DFT (PBEsol) gives Ge$_4$TiSnO$_8$ (P2/m) an average nearest-neighbor distance at the 6-coordinate Ti site of 1.981 Å.
DFT (PBE) predicts that Ti$_6$AlN$_7$ (C2/m) has an average nearest-neighbor distance at the 6-coordinate Ti site of 2.125 Å.